Simulation summary

crystal; symmetry; case; theory; remark; vertical transition energy for radiative hole capture, initial charge state -5 [eV]
monoclinic HfO2; P21/c; Au on Hf's site, net spin 1 μB at charge -4 and 0 μB at charge -5; DFT (r2SCAN); "it has rearranged away from the named sites; one charge is never the lowest (negative U); an unsure charge correction; the host also self-traps holes; such energies were too low in their lab check"; 2.29